Computed values

When an O vacancy with added 2 H near the interface of amorphous Al2O3 on bixbyite In2O3(001) (5.2 Å into the amorphous Al2O3 from interface 1) is calculated with HSE (remark: one site in one model; the defect moves or rebonds away from this site; not checked against measurements), the binding energy (positive if bound) relative to 2 separate atoms of interstitial H 4.9 Å into the amorphous Al2O3 (Fermi level at the CBM of bixbyite In2O3) is 0.93 eV.